Simulation summary

Task: estimate the DFT (PBEsol) result for IrMn<sub>7</sub> (Fm-3m) (uniaxial strain ∥ [001]: +1%) (remark: doubtful).
Answer: net spin moment 0.00 μ_B/atom